NbSe8TaV2 [P-1] | optB88-vdW | net magnetization 0.32 Bohr magnetons per atom
vacancy-ordered double perovskite Cs2SnCl6 [Fm-3m], (110) surface, 14.6 Å film | PBEsol+D3(BJ) | ionization energy 6.87 eV
Y2TaNbO8 [C2], Br substituting for O (site 1 of 4), 1 in 16 | DFT-PBEsol | calculated largest gap near EF 3.011 eV | calculated highest occupied to lowest unoccupied eigenvalue gap 0.371 eV
(11-20)-oriented GePb surface [P3m1], 5.8 Å film | AM05 | E_vac − EF 3.74 eV
Na5CuSb2 [R-3m] | PBE+D3(BJ) | cell volume per atom 25.2 Å³/atom
GaSTeTl [R3m], sheet, 4 layers | PBE+D3(BJ) | DOS(EF) 0.239 states/eV per atom
(10-10)-oriented β-NTa2 surface, 18.2 Å film | DFT-PBE (remark: doubtful: it includes the strain energy of another functional's geometry) | surface energy 2.89 J m⁻²
In2GaAs2Sb [Imm2], (100) surface, 8.6 Å film | DFT-PBEsol | ionization energy 4.87 eV